{"compound": "C40 VSi2", "system": "point defect Ti_V, 16.7% Ti substitution", "method": "TPSS", "average DOS within approximately ±0.4 eV of the Fermi level [states/eV per atom]": 0.412}
{"compound": "RuCuAl2", "space_group": "P4/mmm", "method": "DFT-PBEsol", "average DOS within approximately ±0.4 eV of the Fermi level [states/eV per atom]": 0.301}